atomic Si adsorbed on Mo(110) precovered with 10.7 Si per nm², 1.12 nm² cell by optB88-vdW//rev-vdW-DF2 (remark: the same calculation in rev-vdW-DF2 missed its lab check on clean surfaces; an adsorbed state may be short-lived) → formation energy ΔEf with respect to gaseous SiH4 and H2 -0.55 eV, change in adsorbate binding energy from the clean surface (positive = weakened, negative = strengthened) 0.50 eV